Simulation summary

## single gas-phase pair of neutral H and I atoms, lowest potential curve found, separated-atom asymptote set to zero
scalar-relativistic CCSD(T) results
remark: not checked against measurements
interaction energy ΔE_int at 0.25 Å: 699.5 eV
interaction energy ΔE_int at 0.3 Å: 470.1 eV
interaction energy ΔE_int at 0.35 Å: 324.8 eV
interaction energy ΔE_int at 0.4 Å: 231.0 eV
interaction energy ΔE_int at 0.45 Å: 168.9 eV
interaction energy ΔE_int at 0.5 Å: 126.7 eV

## the gas-phase reaction [Sc(OtBu)3]2 → 2 Sc(OtBu)3
ωB97M-V//PBE0-D3(BJ) results
remark: not checked against measurements
enthalpy of dissociation at 298 K: 304.5 kJ/mol
reaction Gibbs energy, Δ_rG, at T = 298 K and p = 1 bar: 220 kJ/mol
reaction Gibbs energy, Δ_rG, at T = 500 K and p = 1 bar: 161 kJ/mol
reaction Gibbs energy, Δ_rG, at T = 700 K and p = 1 bar: 102 kJ/mol

## CH3NH(ads) → CH3(ads) + NH(ads) on Co(0001)
rev-vdW-DF2 results
remark: not checked against measurements
reaction energy at infinite separation of the adsorbed species: -0.63 eV

## P21/c monoclinic phase of HfO2 with Si dopants occupying 6.25% of cation sites, unstressed, disorder represented by a single Hf30Si2O64 quasirandom cell
DFT (r2SCAN) results
remark: not checked against measurements
shortest cell edge in the pseudocubic setting: 5.108 Å
intermediate pseudocubic lattice constant: 5.119 Å
longest edge of the pseudocubic cell: 5.342 Å

## H-precovered GaN(0001), reaction GaCH3(g) + H* → GaH(CH3)* (insertion in a surface bond) at a surface Ga atom, H-covered to 0.75 monolayer, 1.05 nm² periodic surface cell
ωB97M-V//r2SCAN+rVV10 results
remark: not checked against measurements
activation barrier from the adsorbed state: 1.69 eV
energy of the transition state above the separated reactants: -0.50 eV

## rhodium aluminide (space group Pm-3m, cubic), random vacancies on the Al sublattice, defect-to-lattice-site ratio 6.1:100, corresponding to 12% of the aluminum positions
LDA on PBEsol geometries results
Fermi-level DOS per atom: 0.25 states/(eV atom)

## single gas-phase pair of neutral Na and Kr atoms, lowest potential curve found, separated-atom asymptote set to zero
scalar-relativistic MP2 results
remark: not checked against measurements
interaction energy ΔE_int at 0.2 Å: 7617.5 eV
interaction energy ΔE_int at 0.25 Å: 4796.6 eV
interaction energy ΔE_int at 0.3 Å: 3145.7 eV
interaction energy ΔE_int at 0.35 Å: 2140.7 eV
interaction energy ΔE_int at 0.4 Å: 1511.4 eV
interaction energy ΔE_int at 0.45 Å: 1105.2 eV

## beta-ZrF4 (100), reaction Zr(tfac)* + 3 F* → Zr vacancy + ZrF3(tfac)(g) (tfac = trifluoroacetylacetonate) at a top Zr atom (originally bonded to 6 F), surface area of 1.54 nm² per cell
RPBE//r2SCAN+rVV10 results
remark: not checked against measurements
etch product desorption energy: 0.58 eV

## EtCOOH adsorbed on bare Si(100), with buckled dimers (p(2×2)), molecularly adsorbed at 0.85 per nm²
r2SCAN+rVV10 results
net Bader charge of the adsorbate: -1.30 e
E_vac(after adsorption) − E_vac(before adsorption): -0.04 eV

## wurtzite GaN with Sr on 4.17% of the cation sites and Sn on 4.17% of the cation sites, stress-free, one quasi-random Ga44Sr2Sn2N48 cell
DFT-PBEsol results
remark: the same calculation in r2SCAN+rVV10 missed its lab check
ε_xx^∞ (x ⊥ c): 6.14
high-frequency relative permittivity ε_∞ along c: 6.31

## Ba2N (space group R-3m), r2SCAN structure
PBEsol + Boltzmann transport with a constant relaxation time results
remark: the same calculation in r2SCAN missed its lab check on Hall coefficients for a constant mean free path; without dispersion, so weakly bound layers or chains may lie too far apart; so anisotropic that a polycrystal's value can lie far from the mean
ordinary Hall coefficient for B ∥ a and ω_cτ ≪ 1 at 295 K (R_H < 0 for electrons): -9.88 ×10⁻¹⁰ m³/C
low-field ordinary R_H (295 K, H ∥ c): -4.31 ×10⁻¹⁰ m³/C
ordinary R_H at 295 K (low-field limit, directional average, negative if electron-like): -8.02 ×10⁻¹⁰ m³/C

## reaction ZrCl4* + Si* → ZrCl3* + SiCl* on Si-terminated ZrSi2(021) (axes c < a < b)
harmonic transition-state theory on RPBE//rev-vdW-DF2 results
base-10 logarithm of the per-site forward rate constant in s⁻¹ at 200 °C and unit coverages: 6.5
base-10 logarithm of the per-site forward rate constant in s⁻¹ at 300 °C and unit coverages: 7.6
base-10 logarithm of the per-site forward rate constant in s⁻¹ at 400 °C and unit coverages: 8.3
base-10 logarithm of the per-site reverse rate constant in s⁻¹ at 300 °C and unit coverages: 1.7

## Ru(0001) surface with a monolayer of hydrogen adsorbed at fcc hollow sites, N atom (in C2H7N, which has no bond to the surface; bonded to H and 2 C) of reacted Sn(NMe2)4 (split into C6H18N3Sn (on Ru) and C2H7N (with H from the slab, with no bond to the surface)), at a coverage of 0.99/nm²
r2SCAN on r2SCAN+rVV10 geometries results
remark: other products may be lower
Bader charge on N in the ground state: -1.18 e

## the reaction CH3CNH* → CH2CNH* + H* on Rh(111)
rev-vdW-DF2 results
remark: this method missed its lab check
activation barrier relative to the adsorbed reactant: 0.81 eV

## gaseous tris(acetylacetonato)iridium (Ir(acac)3), C atom (bonded to 3 H and C; one of 6 alike), isolated-molecule calculation
RPBE ΔSCF on r2SCAN+rVV10 geometries results
remark: its lab check passed, but lacked some of these elements
C 1s BE (vs. E_vac, one-point calibration to experiment): 290.27 eV
XPS chemical shift of C 1s vs. C bonded to 4 H in CH4(g): -0.57 eV

## slab model of the orthorhombic Pca21 HfO2 (101) surface (free-standing, 8 cation layers), polar axis: c, surface substitution: one O by 2 F, substitutions per face: 1, cell area: 36 Å²
HSE06 on r2SCAN+rVV10 geometries results
remark: this method missed its lab check; it may have no barrier to the lower form; only metastable; the k-mesh can miss a band edge
IE from the bulk valence band edge (P⁺ face): 8.20 eV
E_vac − E_VBM(bulk) at the negative polar surface: 10.67 eV

## dissociative electron attachment to gas-phase CClI yielding CCl⁻ + I
B2GP-PLYP-D3(BJ)//ωB97X-D3(BJ) results
remark: not checked against measurements
minimum energy thermochemically required for the reaction at 0 K: 0.70 eV

## monoclinic gallium oxide, C-for-O substitution (C(O)), O site with 3 Ga ligands, mean bond length 1.87 Å, net spin moment 0 μB when the charge is +2 and 1 μB when it is +1, metastable geometry at charge +2
hybrid DFT (HSE06) results
remark: one charge is never the lowest (negative U); a lower electronic state was found; such barriers missed their lab check, and real ones can be far lower
Marcus electron-capture barrier, q = +2: 0.26 eV

## clean Mo(110) surface, reaction iPrOH → OiPr* + H* (by O-H scission; iPrOH = isopropanol), A = 1.12 nm² per cell
r2SCAN+rVV10 results
q_Bader of the reacting O atom at the transition state: -1.15 e
q_Bader of the reacting H atom at the transition state: 0.20 e

## w-AlN(0001) capacitor (Al(111) electrodes, shorted, V = 0), film thickness 6 cation planes, face-centered cubic aluminum strained in-plane to match the film, atomically sharp interfaces, single-domain state
PBEsol on r2SCAN+rVV10 geometries results
remark: not checked against measurements; the film is so thin that its interfaces distort its middle; an electrode reconstructed
out-of-plane internal field E_int in the film (positive if parallel to the polarization): 0.7 MV/cm

## Ge-doped polar orthorhombic Hf0.5Zr0.5O2 (Pca2₁) with Ge on 6.25% of cation sites, (001) film, in-plane biaxial strain -3%, a single quasi-random Hf15Zr15Ge2O64 configuration
r2SCAN+rVV10 results
mean Bader charge on Ge atoms: 2.50 e
mean Bader charge on Hf atoms: 2.72 e
mean Bader charge on Zr atoms: 2.69 e
mean Bader charge on O atoms: -1.35 e

## the reaction P2* → 2 P* on Al/Sc-terminated Al3Sc(111)
harmonic transition-state theory on RPBE//rev-vdW-DF2 results
log10(k_f/s⁻¹) at 200 °C: 7.8
log10(k_f/s⁻¹) at 300 °C: 8.6
log10(k_f/s⁻¹) at 400 °C: 9.2
base-10 logarithm of the per-site reverse rate constant in s⁻¹ at 300 °C and unit coverages: 3.9

## tetragonal P42/nmc phase of Hf0.5Zr0.5O2 with 1.56% of the O sublattice left vacant without charge compensation, in-plane cell vectors of the polar phase's (111) plane scaled by +2% biaxial strain, own orientation of lowest energy, one special quasi-random Hf16Zr16O63 cell
DFT (r2SCAN) results
remark: not checked against measurements; the tetragonal cell is distorted, and is tetragonal only on average
one third of the trace of the optical dielectric tensor: 5.00

## Lu5Pb3 (space group P63/mcm, hexagonal), at the r2SCAN equilibrium geometry
DFT (r2SCAN) results
areal ballistic conductance for transport normal to the (0001) plane: 0.214 ×10¹⁵ S/m²
areal ballistic conductance for transport normal to the (10-10) plane: 0.155 ×10¹⁵ S/m²
areal ballistic conductance for transport normal to the (11-20) plane: 0.158 ×10¹⁵ S/m²
areal ballistic conductance for transport normal to the (10-11) plane: 0.197 ×10¹⁵ S/m²